| Compound | Case | Functional | Remark | Quadrupole coupling C_Q of ⁷¹Ga [MHz] | Field-gradient asymmetry η |
|---|---|---|---|---|---|
| amorphous InGaZnO4 | Ga atom (bonded to 5 O; 3.53 Å from the defect) at an O vacancy holding one H (charge -1; as H on metal; the missing O was bonded to 2 Ga and 1 Zn; nearest metals In at 2.0 Å, In at 2.1 Å, In at 2.4 Å, Ga at 2.8 Å and Ga at 3.5 Å) | r2SCAN meta-GGA | such values missed their lab check; a learned potential made the glass; it may ionize in a larger cell; metals trap two of the electrons, and in HSE06 such forms are almost never as stable as charge +1 | 29.8 | 0.30 |
| Ga₂O₃ (amorphous) | Ga atom (bonded to 5 O; 2.39 Å from the defect) at an O vacancy (charge +2; the missing O was bonded to 3 Ga; nearest metals Ga at 2.1 Å, Ga at 2.4 Å, Ga at 3.0 Å, Ga at 3.2 Å and Ga at 3.5 Å) | r2SCAN meta-GGA | such values missed their lab check; a learned potential made the glass; the structure isn't a minimum in HSE06; includes a lasting rearrangement of the glass | 20.6 | 0.17 |